DFT results

r²SCAN+rVV10 run on SbAsTe3 (space group C2/m) finished: formation energy from the elements = -0.05 eV atom⁻¹
r²SCAN run on BaAg2GeS4 (space group I-42m) finished: formation energy from the elements = -0.93 eV atom⁻¹
r²SCAN run on nickel titanium silicide Ni2TiSi (space group Fm-3m) finished: formation energy from the elements = -0.64 eV atom⁻¹
r²SCAN run on magnesium hafnium technetium oxide Mg16Hf7TcO32 (space group C2/m) finished: formation energy from the elements = -3.12 eV atom⁻¹
r²SCAN run on Cr47MnC48 (space group P-62m) finished: formation energy from the elements = 0.09 eV atom⁻¹
r²SCAN run on LiMgBN2 (space group I-4m2) finished: formation energy from the elements = -1.08 eV atom⁻¹
r²SCAN+rVV10 run on Cs2NaTbCl6 (space group Fm-3m) finished: formation energy from the elements = -2.54 eV atom⁻¹
r²SCAN run on intermetallic Ni3Zn22 (space group C2/m) finished: formation energy from the elements = -0.13 eV atom⁻¹
revTPSS run on intermetallic Pd6Al5 (space group Immm) finished: formation energy from the elements = -0.78 eV atom⁻¹
r²SCAN run on intermetallic UFeGa (space group Amm2) finished: formation energy from the elements = -0.14 eV atom⁻¹
r²SCAN run on lithium bismuth oxide Li5BiO5 (space group C2/m) finished: formation energy from the elements = -1.77 eV atom⁻¹
r²SCAN run on lanthanum praseodymium cobalt antimonide LaPr3Co8Sb8 (space group P4/mmm) finished: formation energy from the elements = -0.46 eV atom⁻¹
r²SCAN+rVV10 run on barium yttrium oxide Ba3Y2O6 (space group Cmce) finished: formation energy from the elements = -3.30 eV atom⁻¹
r²SCAN run on intermetallic Th2HgPb5 (space group Pbam) finished: formation energy from the elements = -0.34 eV atom⁻¹
r²SCAN run on calcium copper germanide CaCuGe (space group P-6m2) finished: formation energy from the elements = -0.49 eV atom⁻¹
HSE06 run on barium lanthanum bismuth oxide Ba2LaBiO6 (space group P2_1/c) finished: formation energy from the elements = -2.40 eV atom⁻¹
r²SCAN+U run on calcium yttrium chromium fluoride Ca8YCr7F40 (space group P-1) finished: formation energy from the elements = -3.64 eV atom⁻¹
r²SCAN run on gadolinium gallium oxide Gd3GaO (space group Pm-3m) finished: formation energy from the elements = -1.48 eV atom⁻¹
r²SCAN run on Sr8Cu3In4N5 (space group Immm) finished: formation energy from the elements = -0.63 eV atom⁻¹
r²SCAN+rVV10 run on Sb2O2Se (space group I4/mmm) finished: formation energy from the elements = -0.94 eV atom⁻¹
r²SCAN run on intermetallic ZrBi (space group Cmcm) finished: formation energy from the elements = -0.48 eV atom⁻¹
r²SCAN+rVV10 run on trigonal GST427 finished: formation energy from the elements = -0.06 eV atom⁻¹; vs experiment: formation enthalpy -134.9 kJ/mol (layered tetradymite-like, 298 K, silver-saturated, extrapolated from 455-505 K, EMF of galvanic cells)
r²SCAN run on SrAu2SnS4 (space group C2221) finished: formation energy from the elements = -0.84 eV atom⁻¹
r²SCAN run on zirconium zinc nitride Zr2ZnN (space group Cmcm) finished: formation energy from the elements = -1.15 eV atom⁻¹